Calculated properties

Calculations on gaseous Sn(OH)(acac) (name: (acetylacetonato)(hydroxo)tin) with binary-encounter-Bethe (BEB) theory on G0W0 levels//ωB97X-D3(BJ) (remark: this method missed its lab check) yield a total electron-impact ionization cross section at the peak of 21.4 Å². Calculations on gaseous AlMe2(NSi2H6) (name: (disilylamido)dimethylaluminium) with binary-encounter-Bethe (BEB) theory on Hartree-Fock orbitals with an ωB97M-V threshold (remark: this method missed its lab check) yield a total electron-impact ionization cross section at the peak of 18.6 Å². Calculations on gaseous BH2(tBu) (name: (tert-butyl)borane) with binary-encounter-Bethe (BEB) theory on G0W0 levels//ωB97X-D3(BJ) (remark: this method missed its lab check) yield a total electron-impact ionization cross section at the peak of 14.5 Å². Calculations on gaseous MoO2Me (name: methyldioxomolybdenum) with binary-encounter-Bethe (BEB) theory on G0W0 levels//ωB97X-D3(BJ) (remark: not checked against measurements) yield a total electron-impact ionization cross section at the peak of 11.2 Å² and an electron energy at the ionization cross section maximum of 83 eV. Calculations on gaseous InF3(OMe2) (name: (dimethyl ether)trifluoroindium) with binary-encounter-Bethe (BEB) theory on G0W0 levels//ωB97X-D3(BJ) (remark: this method missed its lab check) yield a total electron-impact ionization cross section at the peak of 14.7 Å². Calculations on gaseous Mg(iPr-amd)2 (name: bis(N,N'-diisopropylacetamidinato)magnesium) with binary-encounter-Bethe (BEB) theory on G0W0 levels//ωB97X-D3(BJ) (remark: this method missed its lab check) yield a total electron-impact ionization cross section at the peak of 58.6 Å². With binary-encounter-Bethe (BEB) theory on G0W0 levels//ωB97X-D3(BJ), we obtain for gaseous Co(O)H2 (name: dihydridooxocobalt) (remark: not checked against measurements; a species has a lower, rearranged form) a total electron-impact ionization cross section at the peak of 6.07 Å² and an electron energy at the ionization cross section maximum of 107 eV. With binary-encounter-Bethe (BEB) theory on Hartree-Fock orbitals with an ωB97M-V threshold, we obtain for gaseous PdH(hfac) (name: (hexafluoroacetylacetonato)hydridopalladium) (remark: not checked against measurements) a total electron-impact ionization cross section at the peak of 19.9 Å² and an electron energy at the ionization cross section maximum of 108 eV. Calculations on gaseous InMe2(hfac) (name: (hexafluoroacetylacetonato)dimethylindium) with binary-encounter-Bethe (BEB) theory on Hartree-Fock orbitals with an ωB97M-V threshold (remark: this method missed its lab check) yield a total electron-impact ionization cross section at the peak of 24.0 Å². With binary-encounter-Bethe (BEB) theory on G0W0 levels//ωB97X-D3(BJ), we obtain for gaseous AuMe (name: methylgold) (remark: not checked against measurements) a total electron-impact ionization cross section at the peak of 10.5 Å² and an electron energy at the ionization cross section maximum of 72 eV. With binary-encounter-Bethe (BEB) theory on G0W0 levels//ωB97X-D3(BJ), we obtain for gaseous C5Me5 (name: pentamethylcyclopentadienyl radical) (remark: this method missed its lab check) a total electron-impact ionization cross section at the peak of 27.4 Å². Calculations on gaseous C2H5I (name: iodoethane) with binary-encounter-Bethe (BEB) theory on G0W0 levels//ωB97X-D3(BJ) (remark: this method missed its lab check) yield a total electron-impact ionization cross section at the peak of 11.6 Å². Calculations on gaseous AlCl2(NEt2) (name: dichloro(diethylamido)aluminium) with binary-encounter-Bethe (BEB) theory on G0W0 levels//ωB97X-D3(BJ) (remark: this method missed its lab check) yield a total electron-impact ionization cross section at the peak of 23.3 Å². Calculations on gaseous YH2(OH) (name: dihydrido(hydroxo)yttrium) with binary-encounter-Bethe (BEB) theory on G0W0 levels//ωB97X-D3(BJ) (remark: not checked against measurements) yield a total electron-impact ionization cross section at the peak of 8.24 Å² and an electron energy at the ionization cross section maximum of 66 eV. Calculations on gaseous Fe(CO)2 (name: dicarbonyliron) with binary-encounter-Bethe (BEB) theory on G0W0 levels//ωB97X-D3(BJ) (remark: not checked against measurements) yield a total electron-impact ionization cross section at the peak of 10.9 Å² and an electron energy at the ionization cross section maximum of 96 eV. With binary-encounter-Bethe (BEB) theory on G0W0 levels//ωB97X-D3(BJ), we obtain for gaseous Mg(OiPr)2 (name: diisopropoxomagnesium) (remark: this method missed its lab check) a total electron-impact ionization cross section at the peak of 24.3 Å². Calculations on gaseous Ti(OMe)4 (name: tetramethoxotitanium) with binary-encounter-Bethe (BEB) theory on G0W0 levels//ωB97X-D3(BJ) (remark: not checked against measurements) yield a total electron-impact ionization cross section at the peak of 23.5 Å² and an electron energy at the ionization cross section maximum of 82 eV. With binary-encounter-Bethe (BEB) theory on G0W0 levels//ωB97X-D3(BJ), we obtain for gaseous SiFCl2 (name: dichlorofluorosilyl radical) (remark: this method missed its lab check) a total electron-impact ionization cross section at the peak of 10.2 Å². Calculations on gaseous SiH2(NH2)2 (name: diaminosilane) with binary-encounter-Bethe (BEB) theory on Hartree-Fock orbitals with an ωB97M-V threshold (remark: this method missed its lab check) yield a total electron-impact ionization cross section at the peak of 8.87 Å². Calculations on gaseous Ga(O2CH) (name: (formato)gallium) with binary-encounter-Bethe (BEB) theory on Hartree-Fock orbitals with an ωB97M-V threshold (remark: this method missed its lab check) yield a total electron-impact ionization cross section at the peak of 7.36 Å². Calculations on gaseous SiCpCl3 (name: trichloro(cyclopentadienyl)silane) with binary-encounter-Bethe (BEB) theory on Hartree-Fock orbitals with an ωB97M-V threshold (remark: this method missed its lab check) yield a total electron-impact ionization cross section at the peak of 21.7 Å². Calculations on gaseous PMe2(NHMe) (name: dimethyl(methylamino)phosphine) with binary-encounter-Bethe (BEB) theory on Hartree-Fock orbitals with an ωB97M-V threshold (remark: this method missed its lab check) yield a total electron-impact ionization cross section at the peak of 14.5 Å². With binary-encounter-Bethe (BEB) theory on G0W0 levels//ωB97X-D3(BJ), we obtain for gaseous WF5(OH) (name: pentafluoro(hydroxo)tungsten) (remark: not checked against measurements) a total electron-impact ionization cross section at the peak of 11.7 Å² and an electron energy at the ionization cross section maximum of 114 eV. With binary-encounter-Bethe (BEB) theory on Hartree-Fock orbitals with an ωB97M-V threshold, we obtain for gaseous Si(SiH3)Cl3 (name: trichloro(silyl)silane) (remark: this method missed its lab check) a total electron-impact ionization cross section at the peak of 15.6 Å².